Simulation summary

Task: estimate the HSE06 hybrid DFT result for FeB-type HfSi (Pnma) (r2SCAN structure, axes b < c < a).
Answer: specific Sharvin conductance, (001) plane 0.211 ×10¹⁵ S/m², specific Sharvin conductance, (100) plane 0.224 ×10¹⁵ S/m², specific Sharvin conductance, (010) plane 0.240 ×10¹⁵ S/m², specific Sharvin conductance, (110) plane 0.233 ×10¹⁵ S/m², specific Sharvin conductance, (101) plane 0.220 ×10¹⁵ S/m² and specific Sharvin conductance, (011) plane 0.235 ×10¹⁵ S/m²

Task: estimate the HSE06 hybrid DFT result for Ta$_{3}$S$_{2}$ (Aem2, no. 39) (at the r2SCAN equilibrium geometry, lattice constants ordered c < a < b) (remark: its Fermi surface is small, so slight doping could change this greatly; it may really have a gap in this method).
Answer: specific Sharvin conductance, (111) plane 0.0158 ×10¹⁵ S/m²

Task: estimate the DFT (PBEsol) result for rock-salt NbC (Fm-3m) (remark: not checked against measurements).
Answer: specific Sharvin conductance, (001) plane 0.936 ×10¹⁵ S/m², specific Sharvin conductance, (110) plane 1.07 ×10¹⁵ S/m², specific Sharvin conductance, (111) plane 1.12 ×10¹⁵ S/m² and ballistic conductance per area, mean over all planes 1.06 ×10¹⁵ S/m²

Q: What does LAK give for SrAu$_{2}$Sn$_{2}$ (P4/nmm, no. 129) (geometry optimized at the r²SCAN level)?
A: The specific Sharvin conductance, (001) plane is 0.346 ×10¹⁵ S/m², the specific Sharvin conductance, (100) plane is 0.527 ×10¹⁵ S/m², the specific Sharvin conductance, (110) plane is 0.512 ×10¹⁵ S/m², the specific Sharvin conductance, (101) plane is 0.517 ×10¹⁵ S/m² and the specific Sharvin conductance, (111) plane is 0.506 ×10¹⁵ S/m².

Q: What does HSE06 hybrid DFT give for BaGe (Cmcm, no. 63) (at the r2SCAN equilibrium geometry, lattice constants ordered c < a < b)?
A: The specific Sharvin conductance, (001) plane is 0.127 ×10¹⁵ S/m², the specific Sharvin conductance, (100) plane is 0.0894 ×10¹⁵ S/m², the specific Sharvin conductance, (010) plane is 0.0399 ×10¹⁵ S/m², the specific Sharvin conductance, (110) plane is 0.0860 ×10¹⁵ S/m², the specific Sharvin conductance, (101) plane is 0.115 ×10¹⁵ S/m² and the specific Sharvin conductance, (011) plane is 0.121 ×10¹⁵ S/m².

Task: estimate the LAK result for ZrNiH (Cmcm) (r2SCAN structure, axes a < c < b).
Answer: specific Sharvin conductance, (111) plane 0.835 ×10¹⁵ S/m²

Q: What does TASK give for MgNiGe (Pnma, no. 62) (remark: not checked against measurements)?
A: The specific Sharvin conductance, (001) plane is 0.496 ×10¹⁵ S/m², the specific Sharvin conductance, (100) plane is 0.381 ×10¹⁵ S/m², the specific Sharvin conductance, (010) plane is 0.668 ×10¹⁵ S/m², the specific Sharvin conductance, (110) plane is 0.601 ×10¹⁵ S/m², the specific Sharvin conductance, (101) plane is 0.456 ×10¹⁵ S/m² and the specific Sharvin conductance, (011) plane is 0.648 ×10¹⁵ S/m².

Task: estimate the HSE06 hybrid DFT result for Li$_{5}$Ni$_{3}$N$_{3}$ (P$\bar{6}$2m, no. 189) (geometry optimized at the r²SCAN level).
Answer: specific Sharvin conductance, (0001) plane 1.28 ×10¹⁵ S/m², specific Sharvin conductance, (10$\bar{1}$0) plane 0.120 ×10¹⁵ S/m², specific Sharvin conductance, (11$\bar{2}$0) plane 0.125 ×10¹⁵ S/m² and specific Sharvin conductance, (10$\bar{1}$1) plane 1.09 ×10¹⁵ S/m²

Task: estimate the DFT (PBEsol) result for Hf$_{2}$Ni$_{3}$Si$_{4}$ (Cmce, no. 64) (r2SCAN-relaxed structure, a < c < b).
Answer: specific Sharvin conductance, (111) plane 0.417 ×10¹⁵ S/m²

Task: estimate the HSE06 hybrid DFT result for CaMo6S8 (R-3) (r2SCAN structure).
Answer: specific Sharvin conductance, (0001) plane 0.190 ×10¹⁵ S/m², specific Sharvin conductance, (10$\bar{1}$0) plane 0.163 ×10¹⁵ S/m², specific Sharvin conductance, (11$\bar{2}$0) plane 0.162 ×10¹⁵ S/m² and specific Sharvin conductance, (10$\bar{1}$1) plane 0.180 ×10¹⁵ S/m²

Task: estimate the LAK result for ScRh$_{3}$B (Pm$\bar{3}$m, no. 221) (geometry optimized at the r²SCAN level).
Answer: specific Sharvin conductance, (001) plane 0.615 ×10¹⁵ S/m², specific Sharvin conductance, (110) plane 0.576 ×10¹⁵ S/m² and specific Sharvin conductance, (111) plane 0.597 ×10¹⁵ S/m²

Task: estimate the HSE06 hybrid DFT result for orthorhombic PtSi (remark: not checked against measurements; the lattice has imaginary phonons at 295 K in one or more functionals).
Answer: specific Sharvin conductance, (111) plane 0.455 ×10¹⁵ S/m² and ballistic conductance per area, mean over all planes 0.445 ×10¹⁵ S/m²

Q: What does r2SCAN with spin–orbit coupling give for LiIrIn2 (Fm-3m) (remark: not checked against measurements)?
A: The specific Sharvin conductance, (001) plane is 0.737 ×10¹⁵ S/m², the specific Sharvin conductance, (110) plane is 0.732 ×10¹⁵ S/m², the specific Sharvin conductance, (111) plane is 0.747 ×10¹⁵ S/m² and the ballistic conductance per area, mean over all planes is 0.738 ×10¹⁵ S/m².

Q: What does r2SCAN with spin–orbit coupling give for B2 TiRh (Pm-3m) (remark: not checked against measurements; the lattice has imaginary phonons at 295 K in one or more functionals)?
A: The specific Sharvin conductance, (001) plane is 1.35 ×10¹⁵ S/m², the specific Sharvin conductance, (110) plane is 1.36 ×10¹⁵ S/m², the specific Sharvin conductance, (111) plane is 1.38 ×10¹⁵ S/m² and the ballistic conductance per area, mean over all planes is 1.36 ×10¹⁵ S/m².

Task: estimate the TASK result for Li$_{2}$Pt (P6/mmm, no. 191) (remark: not checked against measurements; the lattice has imaginary phonons at 295 K in one or more functionals).
Answer: specific Sharvin conductance, (0001) plane 0.869 ×10¹⁵ S/m², specific Sharvin conductance, (10$\bar{1}$0) plane 0.313 ×10¹⁵ S/m², specific Sharvin conductance, (11$\bar{2}$0) plane 0.304 ×10¹⁵ S/m², specific Sharvin conductance, (10$\bar{1}$1) plane 0.722 ×10¹⁵ S/m² and ballistic conductance per area, mean over all planes 0.554 ×10¹⁵ S/m²

Q: What does r2SCAN with spin–orbit coupling give for La2Zn17 (R-3m) (r2SCAN structure)?
A: The specific Sharvin conductance, (0001) plane is 0.349 ×10¹⁵ S/m², the specific Sharvin conductance, (10$\bar{1}$0) plane is 0.343 ×10¹⁵ S/m², the specific Sharvin conductance, (11$\bar{2}$0) plane is 0.337 ×10¹⁵ S/m² and the specific Sharvin conductance, (10$\bar{1}$1) plane is 0.345 ×10¹⁵ S/m².

Q: What does LAK give for L10 PtHg (geometry optimized at the r²SCAN level)?
A: The specific Sharvin conductance, (001) plane is 0.793 ×10¹⁵ S/m², the specific Sharvin conductance, (100) plane is 0.597 ×10¹⁵ S/m², the specific Sharvin conductance, (110) plane is 0.510 ×10¹⁵ S/m², the specific Sharvin conductance, (101) plane is 0.602 ×10¹⁵ S/m² and the specific Sharvin conductance, (111) plane is 0.578 ×10¹⁵ S/m².

Q: What does r2SCAN meta-GGA give for Nb$_{3}$S$_{4}$ (P6$_{3}$/m, no. 176) (geometry optimized at the r²SCAN level)?
A: The specific Sharvin conductance, (0001) plane is 0.308 ×10¹⁵ S/m², the specific Sharvin conductance, (10$\bar{1}$0) plane is 0.102 ×10¹⁵ S/m², the specific Sharvin conductance, (11$\bar{2}$0) plane is 0.102 ×10¹⁵ S/m² and the specific Sharvin conductance, (10$\bar{1}$1) plane is 0.287 ×10¹⁵ S/m².

Q: What does HSE06 hybrid DFT give for SrPdIn (Pnma, no. 62) (r2SCAN-optimized geometry with lattice parameters b < a < c)?
A: The specific Sharvin conductance, (001) plane is 0.266 ×10¹⁵ S/m², the specific Sharvin conductance, (100) plane is 0.310 ×10¹⁵ S/m², the specific Sharvin conductance, (010) plane is 0.503 ×10¹⁵ S/m², the specific Sharvin conductance, (110) plane is 0.487 ×10¹⁵ S/m², the specific Sharvin conductance, (101) plane is 0.300 ×10¹⁵ S/m² and the specific Sharvin conductance, (011) plane is 0.465 ×10¹⁵ S/m².

Task: estimate the HSE06 hybrid DFT result for LiNi$_{2}$Sn (Fm$\bar{3}$m, no. 225) (geometry optimized at the r²SCAN level) (remark: the lattice has imaginary phonons at 295 K in one or more functionals).
Answer: specific Sharvin conductance, (001) plane 1.00 ×10¹⁵ S/m², specific Sharvin conductance, (110) plane 1.01 ×10¹⁵ S/m² and specific Sharvin conductance, (111) plane 1.05 ×10¹⁵ S/m²

Task: estimate the HSE06 hybrid DFT result for LaAlGe (I4$_{1}$md, no. 109) (geometry optimized at the r²SCAN level) (remark: its Fermi surface is small, so slight doping could change this greatly; this method found a gap on its coarse mesh, which may be false).
Answer: specific Sharvin conductance, (001) plane 0.0391 ×10¹⁵ S/m², specific Sharvin conductance, (100) plane 0.0491 ×10¹⁵ S/m², specific Sharvin conductance, (110) plane 0.0530 ×10¹⁵ S/m², specific Sharvin conductance, (101) plane 0.0489 ×10¹⁵ S/m² and specific Sharvin conductance, (111) plane 0.0527 ×10¹⁵ S/m²

Q: What does r2SCAN meta-GGA give for LaPd (Cmcm, no. 63) (remark: not checked against measurements)?
A: The specific Sharvin conductance, (111) plane is 0.658 ×10¹⁵ S/m² and the ballistic conductance per area, mean over all planes is 0.613 ×10¹⁵ S/m².

Task: estimate the DFT (PBEsol) result for MgAg$_{2}$In (Fm$\bar{3}$m, no. 225) (geometry optimized at the r²SCAN level) (remark: the lattice has imaginary phonons at 295 K in one or more functionals).
Answer: specific Sharvin conductance, (001) plane 0.627 ×10¹⁵ S/m², specific Sharvin conductance, (110) plane 0.615 ×10¹⁵ S/m² and specific Sharvin conductance, (111) plane 0.638 ×10¹⁵ S/m²

Q: What does DFT (PBEsol) give for fcc NbH$_{2}$ (geometry optimized at the r²SCAN level)?
A: The specific Sharvin conductance, (001) plane is 0.942 ×10¹⁵ S/m², the specific Sharvin conductance, (110) plane is 0.909 ×10¹⁵ S/m² and the specific Sharvin conductance, (111) plane is 0.897 ×10¹⁵ S/m².